Q: What does r2SCAN meta-GGA give for the (100) surface of Ir3Cu4Al3 (P2/m) (5.6 Å film)?
A: The computed electronic band gap is 0.0 eV.

Task: estimate the BEEF-vdW result for the (110) facet of inverse Heusler CoFe$_2$Si (F$\bar{4}$3m, no. 216) (7.8 Å thick layer) (remark: doubtful: it includes the strain energy of another functional's geometry).
Answer: E$_{surf}$ 2.3 J/m2

Q: What does r²SCAN+rVV10 give for a two-dimensional crystal of SnWS$_2$Se$_2$ (Cm, no. 8) (layer count 2)?
A: The energy of cleavage is 0.4 J/m2.

Q: What does HSE12s give for the (110) facet of Ni$_4$Rh (I4/mmm, no. 139) (3.6 Å thick layer) (remark: doubtful: the run may have ended in a false, metastable or unconverged electronic or spin state)?
A: The DOS within ~0.2 eV of E$_F$ is 0.212 states/eV per atom, the spin polarisation near the Fermi level is -11.50 % and the maximum atom-resolved spin moment is 1.572 μ_B.

Q: What does r2SCAN meta-GGA give for the (100) facet of Fe$_2$SrNAs (Cmcm, no. 63) (5.8 Å thick layer)?
A: The computed electronic band gap is 0.0 eV.

Q: What does EV93 give for Cu$_3$BaO$_4$ (Cmmm, no. 65) (remark: doubtful: the moment doesn't fit the electron count, so bands are partly filled on this k-mesh)?
A: The computed energy separation between the highest filled and lowest empty states is 0.000 eV.

Task: estimate the DFT (PBEsol) result for the (10$\bar{1}$1) facet of D019 Ir$_3$W (9.7 Å thick layer).
Answer: E$_{surf}$ 3.7 J/m2

Task: estimate the rVV10 result for Pt$_3$SSe$_3$Te$_2$ (Cm, no. 8).
Answer: DOS within ~0.4 eV of E$_F$ 0.301 states/eV per atom

Task: estimate the r2SCAN meta-GGA result for the (11$\bar{2}$0) facet of Sc$_2$Y$_3$ (R$\bar{3}$m, no. 166) (3.4 Å thick layer).
Answer: work function Φ 3.0 eV

Q: What does r²SCAN+D3(BJ)-ATM give for Ga$_2$V$_8$C$_3$N$_3$ (P$\bar{3}$m1, no. 164)?
A: The formation energy per atom is -0.8 eV atom⁻¹.

Task: estimate the r2SCAN meta-GGA result for neutral V$_{\mathrm{Mg}}$ (next to 12 Mg) in ZrMg$_3$ (P4/mmm, no. 123) (48-atom cell, Zr-rich growth conditions).
Answer: ΔE$_f$ 1.1 eV

Task: estimate the DFT (PBEsol) result for W$_{\mathrm{Ti}}$ in SnRh$_2$Ti (I4/mmm, no. 139) (on 1 of 8 sublattice sites).
Answer: ΔE$_{sub}$ 2.6 eV